{"formula": "LiHZnCO₄", "sg": "Pmn2₁", "case": "Se_O (site 3 of 4), 1/16 substitution", "xc": "HSE06", "lattice parameter a [Å]": 3.357, "b lattice parameter [Å]": 5.502, "c [Å]": 9.742, "average nearest-neighbor distance at the doped site [Å]": 1.866, "relative change in volume per atom [%]": 6.125}
{"formula": "Ba₃Sr₃ZrO₈", "sg": "C2/m", "xc": "HSE06", "mixing enthalpy with respect to Fm3̄m Sr₆ZrO₈ and Fm3̄m Ba₆ZrO₈ [meV/atom]": 26.91}
{"formula": "La₅Ir₂Sb", "sg": "Fmmm", "xc": "rev-vdW-DF2", "average DOS within approximately ±0.4 eV of the Fermi level [states/eV per atom]": 0.903}
{"formula": "Cs₃KAu₄", "sg": "Im3̄m", "xc": "PBEsol", "ΔHf [eV/atom]": -0.1}
{"formula": "VCoSi", "sg": "P6̄2m", "case": "neutral vanadium-on-cobalt antisite, 27 atoms/cell", "xc": "PBEsol", "mean outward relaxation of the nearest neighbours around the defect [Å]": 0.010, "largest displacement of a host atom [Å]": 0.267}
{"formula": "FrKAu4P2", "sg": "I-4m2", "case": "Cd substituting for Au, 1 in 16", "xc": "vdW-DF-cx", "remark": "doubtful: it includes the strain energy of another functional's geometry", "ΔE_sub [eV]": 1.1}
{"formula": "Sn₂Ge₅Si₅", "sg": "P4̄m2", "case": "neutral Cuᵢ, supercell size: 48 atoms, reference: pure elements", "xc": "SevenNet-0 (machine-learned potential)", "E_f [eV]": 0.5}
{"formula": "Sr₂CaLaIr", "sg": "P4/mmm", "case": "neutral V_Ir, supercell size: 30 atoms, reference: pure elements", "xc": "MS-PBEl", "remark": "doubtful: it includes the strain energy of another functional's geometry", "E_f [eV]": 0.7}
{"formula": "Nb₂WCo₉", "sg": "P4/mmm", "case": "Ta_Nb, 1/8 substitution", "xc": "PBEsol", "average DOS within approximately ±0.4 eV of the Fermi level [states/eV per atom]": 0.959}
{"formula": "cubic magnesium germanide (111)", "case": "thickness t = 11.0 Å", "xc": "r²SCAN", "specific surface energy [J/m^2]": 0.7}
{"formula": "Ti₂CrMoC₄", "sg": "P1̄", "xc": "r²SCAN", "average DOS within approximately ±0.4 eV of the Fermi level [states/eV per atom]": 0.281, "largest on-site spin moment [μ_B]": 1.951}
{"formula": "LaTiPO", "sg": "P4/nmm", "xc": "r²SCAN+SOC", "average DOS within approximately ±0.4 eV of the Fermi level [states/eV per atom]": 0.457}
{"formula": "MgCu₂ (101̄0)", "sg": "P6₃/mmc", "case": "thickness t = 12.8 Å", "xc": "EAM (force field)", "specific surface energy [J/m^2]": 1.0}
{"formula": "Al5As3Sb2", "sg": "Imm2", "xc": "SCAN", "calculated Eg^dir [eV]": 0.983}
{"formula": "Y₂Cu₃GaGe₄", "sg": "P4̄m2", "case": "neutral Y_Ge (site 2 of 3), supercell size: 30 atoms, reference: pure elements", "xc": "r²SCAN", "E_f [eV]": 1.4}
{"formula": "Co₉AgCu₂", "sg": "C2/m", "case": "Au_Cu, 1/8 substitution", "xc": "r²SCAN", "ΔE_sub [eV]": 0.3}
{"formula": "Na₂PbMnCl₆", "sg": "R3", "case": "Cr_Mn, 1/4 substitution", "xc": "PBEsol", "calculated largest gap near EF [eV]": 1.046, "calculated E_gap (HOMO-LUMO) [eV]": 0.000}
{"formula": "Ti₆V₂CN₃", "sg": "Cm", "case": "Pb_Ti (site 1 of 6), 1/18 substitution", "xc": "HISS", "average DOS within approximately ±0.4 eV of the Fermi level [states/eV per atom]": 0.385}
{"formula": "Mg₃Rh₃In", "sg": "R3̄m", "xc": "r²SCAN", "lattice parameter a [Å]": 8.803, "c [Å]": 5.364}
{"formula": "Bi2Sb4Se4Te5", "sg": "P1", "case": "Pb substituting for Sb (site 3 of 4), 1 in 8", "xc": "r²SCAN+rVV10", "calculated E_gap (HOMO-LUMO) [eV]": 0.000}
{"formula": "V3PO7", "sg": "R3m", "case": "(11-20) surface, 12.0 Å film", "xc": "HSE06", "calculated electronic band gap [eV]": 2.5}
{"formula": "LaAuSi", "sg": "P6₃/mmc", "xc": "r²SCAN", "lattice parameter a [Å]": 4.365, "c [Å]": 8.516}
{"formula": "Ti6CuTe2", "case": "(10-10) film, about 12 Å thick (on the ordered crystal's own axes)", "xc": "mBEEF", "remark": "doubtful: the cells may be in different spin or electronic states, so their differences needn't come from the stated change", "work function φ [eV]": 3.8}
{"formula": "Pt₃Pd₂Zn₄", "sg": "P3̄m1", "case": "neutral V_Zn (next to 3 Pd, 4 Pt and 1 Zn), 36 atoms/cell", "xc": "HSE03", "average DOS within approximately ±0.4 eV of the Fermi level [states/eV per atom]": 0.275}